CoCuSn2 (P-6m2) by HSE12s -> calculated band gap 0.00 eV
CaRuRhC2 (I-4m2), (100) facet, 14.8 Å film by rev-vdW-DF2 -> calculated band gap 0.00 eV
YGaAl2 (P4/mmm) by HSE -> calculated band gap 0.00 eV
RhPdAs (P-62m), (10-10) facet, 22.3 Å film by HSE -> calculated band gap 0.00 eV
AgZn4 (C2/m), (100) facet, 11.8 Å film by r²SCAN -> calculated band gap 0.00 eV
LaCoIr (Imma) by PBEsol+SOC -> calculated band gap 0.00 eV
CaFe2SiP, (100)-cut slab, about 8 Å thick by PBEsol+DMFT -> calculated band gap 0.00 eV
BaAuGa2 (R-3m), (11-20) facet, 4.4 Å film by r²SCAN -> calculated band gap 0.00 eV
Ni4ZnAl3 (P4/mmm), (110) facet, 8.1 Å film by HSE12 -> calculated band gap 0.00 eV
In4GaNAs4 (I-4), (100) surface, 13.6 Å film by HSE -> calculated band gap 1.23 eV
Nb8NiPt3 (C2/m) by HSE -> calculated band gap 0.00 eV
V4GeSiN2 (P-6m2), (11-20) surface, 5.9 Å film by HSE -> calculated band gap 0.00 eV